formula & space group & case & theory & work function [eV] \\
\hline
BiPtTi6 & Pm-3 & (321) face & r²SCAN & 3.6 \\
Y2Al3Si4 & Cmce & (011) surface & r²SCAN & 4.2 \\
Au2Sb3 & R-3m & (10-11) face & r2SCAN+rVV10 & 4.9 \\
Ni2InGe & P21/m & (001) surface, no spin & r²SCAN & 3.8 \\
YNiRh2B & P4/mmm & (110) surface, no spin & r²SCAN & 3.6 \\
Ta3W4 & I4/mmm & (107) surface & r²SCAN & 4.8 \\
ZrTi2Ga4 & I4/mmm & (101) surface & r²SCAN & 4.5 \\
AlN3Zr4 & P6_3/mmc & (10-12) face & r²SCAN & 3.0 \\
SiTa4Te4 & Pbam & (010) face & r2SCAN+rVV10 & 4.9 \\
Al3Hf2Ni & R-3m & (11-20) face, spin polarisation off & r²SCAN & 4.3 \\
Cu6Se8TiV & F-43m & (100) face & r²SCAN & 5.0 \\
Bi2SSc3 & Immm & (010) face & GGA-PBEsol & 3.7 \\